Bi4Te3 (space group R-3m) was studied in r2SCAN+rVV10, where its Bi 6s contribution to N(EF) in states per eV per Bi atom equals 0.004, its Bi 6p contribution to N(EF) in states per eV per Bi atom equals 0.056, its Te 5s contribution to N(EF) in states per eV per Te atom equals 0.007 and its Te 5p contribution to N(EF) in states per eV per Te atom equals 0.010. Within r2SCAN, Ti6Zn5In (space group Immm) is found to have a Ti 3d contribution to N(EF) in states per eV per Ti atom of 0.73, a Zn 3d contribution to N(EF) in states per eV per Zn atom of 0.014, an In 5s contribution to N(EF) in states per eV per In atom of 0.007 and an In 5p contribution to N(EF) in states per eV per In atom of 0.21. HfZr3Ni2 (space group P4mm) was studied in r2SCAN, where its Hf 5d contribution to N(EF) in states per eV per Hf atom equals 0.61, its Zr 4d contribution to N(EF) in states per eV per Zr atom equals 0.70 and its Ni 3d contribution to N(EF) in states per eV per Ni atom equals 0.48. Within r2SCAN, Ca2Ir3In5 (space group Cmc21) is found to have a Ca 3d contribution to N(EF) in states per eV per Ca atom of 0.27, an Ir 5d contribution to N(EF) in states per eV per Ir atom of 0.48, an In 5s contribution to N(EF) in states per eV per In atom of 0.053 and an In 5p contribution to N(EF) in states per eV per In atom of 0.35. Ta4PtSi (space group P4/mcc) was studied in r2SCAN, where its Ta 5d contribution to N(EF) in states per eV per Ta atom equals 1.10, its Pt 5d contribution to N(EF) in states per eV per Pt atom equals 0.24 and its Si 3p contribution to N(EF) in states per eV per Si atom equals 0.071. Within r2SCAN, La3Ni6Ga2 (space group Im-3m) is found to have a La 5d contribution to N(EF) in states per eV per La atom of 0.75, a La 4f contribution to N(EF) in states per eV per La atom of 0.12, a Ni 3d contribution to N(EF) in states per eV per Ni atom of 0.41, a Ga 4s contribution to N(EF) in states per eV per Ga atom of 0.035 and a Ga 4p contribution to N(EF) in states per eV per Ga atom of 0.71. Within r2SCAN, Ca3Pd2As4 (space group C2/m) is found to have a Ca 3d contribution to N(EF) in states per eV per Ca atom of 0.22, a Pd 4d contribution to N(EF) in states per eV per Pd atom of 0.33, an As 4s contribution to N(EF) in states per eV per As atom of 0.013 and an As 4p contribution to N(EF) in states per eV per As atom of 0.43. TiV2PdN (space group P4/mmm) was studied in r2SCAN, where its Ti 3d contribution to N(EF) in states per eV per Ti atom equals 0.34, its V 3d contribution to N(EF) in states per eV per V atom equals 0.58, its Pd 4d contribution to N(EF) in states per eV per Pd atom equals 0.16 and its N 2p contribution to N(EF) in states per eV per N atom equals 0.020.